Task: estimate the GGA-PBE result for LiAg5Sn2 (space group Pm).
Answer: density of states within about 0.2 eV of the Fermi level 0.258 states/eV per atom

Task: estimate the GGA-PBE result for HTT lanthanum cuprate (under biaxial strain of +2.4% in the (110) plane).
Answer: density of states within about 0.2 eV of the Fermi level 0.164 states/eV per atom, energy relative to the unstrained cell 10.59 meV/atom and mean in-plane stress, positive in tension 4.994 GPa

Q: What does DFT-LDA give for Sn2TiNbO6 (space group P4/mmm)?
A: The density of states within about 0.2 eV of the Fermi level is 0.280 states/eV per atom.

Task: estimate the revTPSS result for ZrHfN$_{2}$ (space group P4/mmm, no. 123).
Answer: density of states within about 0.2 eV of the Fermi level 0.311 states/eV per atom and mean Fermi velocity 10.05 10⁵ m/s

Task: estimate the DFT-LDA result for Zr$_{3}$Co$_{3}$Ge$_{2}$Si (space group P-62m, no. 189).
Answer: density of states within about 0.2 eV of the Fermi level 0.791 states/eV per atom and largest spin moment on one atom 0.000 μB

Q: What does GGA-PBE give for PdNi$_{3}$Si$_{4}$ (space group Pm, no. 6) (cell parameters taken from PdNi$_{3}$Ge$_{4}$)?
A: The density of states within about 0.2 eV of the Fermi level is 0.342 states/eV per atom.

Task: estimate the RPBE result for WGeSi (space group Cmcm, no. 63) (under biaxial strain of +1% in the (010) plane) (remark: doubtful).
Answer: density of states within about 0.2 eV of the Fermi level 0.162 states/eV per atom

Q: What does r²SCAN give for Ag6ZnSi (space group Pmm2) (+2.25% biaxial strain in the (001) plane)?
A: The density of states within about 0.2 eV of the Fermi level is 0.238 states/eV per atom, the energy relative to the unstrained cell is 7.532 meV/atom and the mean in-plane stress, positive in tension is 3.071 GPa.